Calculated properties

C14H11EuN2O11 in P-1, triclinic
functional: r2SCAN+rVV10
shortest H–O bond length: 0.97 Å
shortest H–C bond length: 1.08 Å
shortest C–O bond length: 1.22 Å
shortest N–C bond length: 1.33 Å
shortest C–C distance: 1.38 Å
shortest Eu–O bond length: 2.37 Å

Cs2RbUS4 in P2/m
functional: HSE06
calculated band gap Eg: 2.22 eV